We ran mBEEF on BeCd2Hg2Te5 (space group P1, no. 1) and found that its mean electron effective mass is 0.07 electron masses.
We ran DFT-r2SCAN on PbGe3Si6 (space group Imm2, no. 44) and found that its lowest optical phonon at the zone centre (negative if imaginary) is 38.80 cm⁻¹.
We ran DFT-PBEsol on CoPtF6 (space group R-3, no. 148) (-0.8% (10-10) biaxial strain) (remark: without LO-TO splitting) and found that its highest zone-center phonon frequency is 550 cm⁻¹.
We ran TPSS on Ti3Pd (space group I4/mmm) (remark: doubtful: the average over energy may be far from the value at the Fermi level itself, and can even change the other way) and found that its density of states within about 0.2 eV of the Fermi level is 1.557 states/eV per atom.
When Mg2SnSiAs4 (space group I-4, no. 82) is calculated with DFT-PBEsol, the mean electron effective mass is 0.10 electron masses.
When KRhSe2 (space group R3m, no. 160) is calculated with DFT-PBEsol, the formation energy is -0.7 eV per atom.
When Mn4Pd4Ge (space group I4/mmm, no. 139) (keeping the Ag4Pd4Ge lattice) is calculated with DFT-HSE06, the calculated band gap is 0.0 eV.
We ran HSE12 on Cs2SrZnBi2 (space group P-4m2, no. 115) and found that its mean electron effective mass is 0.10 electron masses.
When Sr2AuZn (space group R3m, no. 160) is calculated with DFT-HSE06, the density of states within about 0.2 eV of the Fermi level is 0.605 states/eV per atom and the mean Fermi velocity is 5.937 10⁵ m/s.
We ran Hartree-Fock on Cd2Hg2ZnSe5 (space group R3m, no. 160) and found that its volume is 30 Å³ per atom.
We ran DFT-r2SCAN on Pd7PtIn4 (space group P-1) and found that its mean distance from Pt to its 12 nearest neighbours is 2.840 Å.
When MgZn4SeTe4 (space group Imm2, no. 44) (uniaxial strain ε = -2.4% along [001]) is calculated with DFT-PBEsol (remark: without LO-TO splitting), the highest zone-center phonon frequency is 300 cm⁻¹.
We ran DFT-r2SCAN on RuCuBi2O6 (space group R3, no. 146) (remark: not the ground state) and found that its largest spin moment on one atom is 1.425 μB.
When Ba2SrSeO6 (space group R-3, no. 148) (keeping the Ba2SrTeO6 lattice) is calculated with DFT-PBEsol, the mean distance to the nearest neighbour is 2.122 Å and the mean distance from the Se site to its 6 nearest neighbours is 1.850 Å.
We ran DD-PBE0 on BaSr3Zn2As2Sb2 (space group Pm, no. 6) and found that its calculated band gap is 0.9 eV.
When Sn3PbSSe2Te (space group Pmm2, no. 25) is calculated with DFT-PBEsol, the formation energy is -0.4 eV per atom.